Within DFT (PBEsol), AlAgTi [P6_3/mmc, no. 194] is found to have a formation energy per atom of -0.20 eV per atom. Within r²SCAN+rVV10, MnHg3Se4 [P-43m] is found to have a calculated energy band gap of 0.00 eV. Within PET-OMat-S (machine-learned potential), AgPt4CoRu2 [P4/mmm, no. 123] is found to have a volume of 14.8 Å³/atom. C20H8Cl2Mn2O8S2 [P-1, no. 2] was studied in rVV10, where its formation energy per atom equals -0.45 eV per atom. Co5Y2P2 [P4/mmm, no. 123] ((001) biaxial strain, ε = +1.5%) was studied in optB86b-vdW, where its total magnetic moment per atom equals 0.06 μ_B/atom. Within HSE06 hybrid DFT, MgCdZnSnS4 [I-4] is found to have a calculated direct band gap of 2.541 eV and a hole effective mass m_h* harmonically averaged over directions of 0.702 m₀. 1T-hafnium(IV) telluride (sheared by +3.6% between the [11-20] and [0001] axes) was studied in SCAN+rVV10, where its N(E) within ~0.2 eV of E_F equals 0.201 states/eV per atom and its average electron speed at the Fermi level equals 3.901 10⁵ m/s. In2TlCsCl4 [P2/m, no. 10] was studied in HSE12, where its calculated energy band gap equals 3.14 eV. MoAg2MgSe4 [I-4, no. 82] was studied in HSE06 hybrid DFT (remark: not the ground state), where its calculated energy band gap equals 1.41 eV. Within DFT (PBEsol), Bi3Hg4K [P4/mmm, no. 123] ((001) biaxial strain, ε = -4.5%) is found to have a volume of 31.5 Å³/atom. Within AM05, Mg4Ce2PtCu [Amm2] (+3.38% shear strain between [100] and [010]) is found to have a total magnetic moment per atom of 0.20 μ_B/atom. indium monobismuthide (InBi) [P4/nmm, no. 129] ((100) biaxial strain, ε = -1.2%) was studied in r²SCAN+D3(BJ) (remark: doubtful), where its N(E) within ~0.2 eV of E_F equals 0.237 states/eV per atom and its average electron speed at the Fermi level equals 6.184 10⁵ m/s. C2H6Zn [P21/c] (at 3 GPa) was studied in HSE06+D3, where its maximum first-shell bond length around hydrogen equals 1.092 Å and its ΔV/V_0 equals -19.75 %. AlNaSe2 [I-42d, no. 122] (+1.6% [110] uniaxial strain, lateral dimensions fixed) was studied in HSE06 hybrid DFT, where its calculated direct band gap equals 3.621 eV, its hole effective mass m_h* harmonically averaged over directions equals 0.624 m₀, its strain energy per atom equals 1.103 meV/atom and its uniaxial normal stress (compression negative) equals 0.828 GPa. Within r2SCAN meta-GGA, Ni2Co3RuTa2 [Cmmm, no. 65] is found to have a formation energy per atom of -0.22 eV per atom. Within DFT (PBEsol), GaCr [Pm-3m, no. 221] (-0.8% [111] uniaxial strain) is found to have a cell parameter a of 3.012 Å, a density of 7.396 g cm⁻³, a ⟨d_NN⟩ of 2.591 Å, a shortest Cr–X distance (X in the first shell) of 2.591 Å, a maximum first-shell bond length around chromium of 2.614 Å and an average Poisson strain of 0.180 %. Within HSE06 hybrid DFT, Y2OS2 [P21/c] is found to have a calculated direct band gap of 3.707 eV. HgCu2SiSe2Te2 [Aem2, no. 39] was studied in HSE06 hybrid DFT, where its calculated energy band gap equals 1.17 eV. Within PET-OMAD-S (machine-learned potential), Zn8Si [I4/mmm, no. 139] (remark: without LO-TO splitting) is found to have an ω_max(Γ) of 204 cm-1. Within HSE06 hybrid DFT, CeNiAlGa3 [Cmcm] is found to have a calculated energy band gap of 0.00 eV. Within DFT (PBEsol), AgNi3 [Pmm2, no. 25] is found to have a total magnetic moment per atom of 0.38 μ_B/atom. Al3Mn4Hf2 [P-3m1, no. 164] (ferromagnetic) was studied in WC, where its formation energy per atom equals -0.25 eV per atom. Zn2HgBe2Se5 [R3m, no. 160] (-1.5% [11-20] uniaxial strain) was studied in PET-OMat-S (machine-learned potential), where its volume equals 22.2 Å³/atom. Within MACE-MPA-0 (machine-learned potential), Pt7Mo [I4/mmm, no. 139] (remark: without LO-TO splitting) is found to have an ω_max(Γ) of 176 cm-1.